First-principles data

Calculations on C10 Hf1 Si8 V1 [Cm, monoclinic] with GGA-PBE yield an E_form of -0.11 eV per atom.

Calculations on an ultrathin sheet of hafnium zirconium tin sulfide HfZrSnS6 (biaxial in-plane strain ε = +2.4%) with GGA-PBEsol yield an electron affinity of 6.08 eV.

With revPBE+D3(BJ), we obtain for ordered InTe0.5Se0.5 [Cm, monoclinic] (-3.6% biaxial strain parallel to (001)) a calculated smallest direct gap of 0.912 eV.

Calculations on the magnesium mercury zinc telluride MgHgZnTe3 [C2221, orthorhombic] with SevenNet-l3i5+D3(BJ) (machine-learned potential) yield a V/N of 32.1 Å³/atom.

With r²SCAN, we obtain for the Ti-V-Cd compound TiVCd [I4mm, tetragonal] (remark: doubtful: it includes the strain energy of another functional's geometry) an E_form of 0.11 eV per atom.

Calculations on magnesium dihydride [Pnma, orthorhombic] with LDA (remark: doubtful: it includes the strain energy of another functional's geometry) yield an E − E_rutile of 48.09 meV/atom.

Calculations on the Li-Sc-Ta-Rh compound Li2ScTaRh4 [R-3m, rhombohedral] with GGA-PBEsol (remark: doubtful: it includes the strain energy of another functional's geometry) yield an E_form of -0.54 eV per atom.

Calculations on the Zr-Ni compound ZrNi3 [Pm-3m, cubic] (at the lattice parameters of TiNi3) with r²SCAN+rVV10 yield a net spin moment of 0.00 μB/atom.